First-principles data

Formula; Case; Theory; Remark; Result
indium gallium oxide (amorphous, 3 In per 1 Ga); "In atom (bonded to 6 O; 2.55 Å from the defect) at an O vacancy (charge +2; the missing O was bonded to 2 In and 1 Ga; nearest metals In at 2.4 Å, In at 2.5 Å, Ga at 3.0 Å, In at 3.2 Å and Ga at 3.4 Å)"; HSE06 on r2SCAN geometries; "such values missed their lab check, which had only other elements; a learned potential made the glass"; quadrupole coupling constant C_Q of ¹¹⁵In 247 MHz
monoclinic zirconium(IV) oxide; Si at the Zr position adjacent to the H interstitial, ground-state configuration in each charge state; HSE06; not checked against measurements; "lowest principal value of the elastic dipole tensor for q = +1, EF = E_VBM (positive = expansive) -2.1 eV; P2 (principal elastic dipole components ordered P1 ≤ P2 ≤ P3, positive = expansive), q = +1, EF = E_VBM 6.0 eV; P_max(q = +1, EF = E_VBM), largest eigenvalue of the elastic dipole tensor (positive = expansion) 14.0 eV"
Y2Si2O7 in non-crystalline form; reaction Si-O + H2O → Si-OH + H-O of one molecule with one Si-O bond, at one 1.66 Å bond picked as typical, with the attacked Si bonded to 4 O, and the leaving O to 1 Si and 2 Y at angles of 99° and 126° to the bond, at the transition state; r2SCAN+rVV10; "a learned potential made the glass; other bonds change too; a higher saddle may lie on the way"; "attacked-Si Bader charge 3.19 e; Bader effective charge of the departing O atom -1.36 e; Bader charge of the oxygen from the molecule -1.47 e; QTAIM charge of the transferred H atom 0.60 e"
the reaction RuO(EtCp)* → Ru(EtCp)* + O* on Ru(10-11); -; harmonic transition-state theory on r2SCAN+rVV10//rev-vdW-DF2; the same calculation in rev-vdW-DF2 missed its lab check on barriers; "log10 of the forward rate coefficient in s⁻¹ at 200 °C 10.6; log10 of the forward rate coefficient in s⁻¹ at 300 °C 11.0; log10 of the forward rate coefficient in s⁻¹ at 400 °C 11.3; log10 of the reverse rate coefficient in s⁻¹ per surface site at 300 °C, for unit coverages of the reacting species 6.1"